Calculated properties

compound	system	functional	remark	result
surface reaction CCCCC_ads → CCC_ads + C2_ads over Ru(0001)	-	RPBE//rev-vdW-DF2	not checked against measurements	reaction energy (each species adsorbed separately) -0.16 eV
silanol-terminated SiO2(101) in the α-cristobalite structure, αOH = 4.9 OH/nm² (single silanols only)	reaction O-Hf(C5H5)(NMe2)2* + H → O-Hf(C5H5)(NMe2)* + HNMe2 (ligand's removal by a hydrogen atom; following O-H* + HfCp(NMe2)3 → O-Hf(C5H5)(NMe2)2* + HNMe2; the grafted Hf is bonded to one O of the surface), 1.63 nm² supercell	RPBE//r²SCAN+rVV10	not checked against measurements	reaction energy (from the separated reactants to the separated products, at the best site found) -0.74 eV
Al(CH3)2* + MoF6* → Al(CH3)2F* + MoF5* on Mo(111)	-	optB88-vdW//rev-vdW-DF2	this method puts whole depositions too far uphill	reaction energy (each species adsorbed separately) -2.79 eV